First-principles data

GGA-PBEsol predicts that the (101) facet of AlIn2Te4 (space group I-42m) (17.0-Å-thick slab) has a mean distance to the nearest neighbour of 2.680 Å, a distance between the film's outermost nuclei of 15.18 Å and a shortest distance between two atoms of 2.548 Å.

HSE06+D3 predicts that ZrSn2SSe5 (space group Cm) has a volume of 26.3 Å³/atom.

optB88-vdW predicts that Sn3Pt2 (space group P6_3/mmc) has a density of states within about 0.4 eV of the Fermi level of 0.345 states/eV per atom.

r2SCAN+D3(BJ) predicts that a neutral Te antisite on the In site (TeIn) in InCuTe2 (space group R3m) (28-atom simulation cell, with respect to the elemental phases) (remark: doubtful: it includes the strain energy of another functional's geometry) has a defect formation energy of 1.83 eV.

r²SCAN gives a neutral Fe antisite on the Li site (FeLi) (site 4 of 4) in Fe3NbLi4O12 (space group P2) (40-atom host supercell) (remark: not the ground state; doubtful) a computed gap between filled and empty levels of 0.000 eV.

r2SCAN+SOC gives the (110) facet of BiCa2As (space group P4/mmm) (7.5-Å-thick slab) a density of states within about 0.2 eV of the Fermi level of 0.554 states/eV per atom.

PBEsol+SOC predicts that NiBa3O4 (space group R-3c) has a largest spin moment on one atom of 1.249 μB and a largest orbital moment on one atom, in size of 0.111 μB.

GGA-PBEsol predicts that the (10-11) facet of CuCo4 (space group R-3m) (8.5-Å-thick slab) has a density of states within about 0.2 eV of the Fermi level of 1.009 states/eV per atom, a spin polarisation near the Fermi level of -69.26 % and a largest spin moment on one atom of 1.882 μB.

LDA gives the (010) facet of NiLa5Te2 (space group Pbam) (12.5-Å-thick slab) a density of states within about 0.2 eV of the Fermi level of 1.210 states/eV per atom.

Experiment gives undoped GaP (sphalerite, F-43m) a band gap of 2.24 eV (298 K). DD-r2SCANH gives V substituting for Ga in zinc-blende GaP (space group F-43m) (1 in 27) (remark: doubtful: the step to a band edge, which was taken from another method's bands, may not hold here) a computed widest gap near the Fermi level of 1.789 eV and a computed gap between filled and empty levels of 1.789 eV.

PET-OMAD-S (machine-learned potential) predicts that Mo2Sc2C3 (space group P-1) has a volume of 12.6 Å³/atom.

PET-OMAD-S (machine-learned potential) predicts that Pt2WTa5 (space group P-4m2) has an energy of formation of -0.37 eV/atom.